Calculated properties

- trigonal InBNSb [P3m1]: PET-OMAD-S (machine-learned potential) volume 17 Å3/atom
- cubic BaPbLaPO₆ [F4̄3m]: revPBE volume 14 Å3/atom